First-principles data

Q: What does DFT (r2SCAN) give for Y4Sb3Se [Pmm2]?
A: The average DOS within approximately ±0.2 eV of the Fermi level is 0.337 states/eV per atom.

Task: estimate the r2SCANh result for HfGeO4 [Cmmm] (-3.6% biaxial strain in the (100) plane, other dimensions held).
Answer: calculated band gap 3.46 eV

Task: estimate the rVV10 result for Kr (krypton) [Fm-3m] (at 4 GPa).
Answer: electron effective mass 0.35 m_e
Experimentally, Kr (solid, Fm-3m) at ambient pressure has an electron mass of 0.5 m_e (from Wannier series of methyl iodide impurity, impurity absorption spectra).

Task: estimate the r2SCAN+D3(BJ) result for C6H5ClN2 [P-1] (at 2 GPa).
Answer: calculated smallest valence-to-conduction band gap at the same k-point 2.728 eV

Q: What does PET-OMat-S (machine-learned potential) give for Cu2CdGeS2Te2 [C2]?
A: The atomic volume is 24.7 Å³ per atom.

Task: estimate the BEEF-vdW result for HfPdAu [I4mm] (on the lattice of HfPdCu).
Answer: average DOS within approximately ±0.2 eV of the Fermi level 0.355 states/eV per atom and Fermi-surface average of v_F 5.705 10⁵ m/s

Task: estimate the rev-vdW-DF2 result for InGaTeS [R3m] (Cm order with 100% unlike pairs).
Answer: atomic volume 28.8 Å³ per atom

Q: What does MACE-MPA-0 (machine-learned potential) give for MoCo4Pt [F-43m] (+2% biaxial strain in the (001) plane)?
A: The atomic volume is 12.3 Å³ per atom.